HSE run on Ta3N5 (space group Cmcm), interstitial Pd finished: distance from the Pd atom to its nearest neighbour, N (charge +2) = 2.09 Å, distance from the Pd atom to its nearest neighbour, N (charge +1) = 2.13 Å, distance from the Pd atom to its nearest neighbour, N (charge 0) = 2.12 Å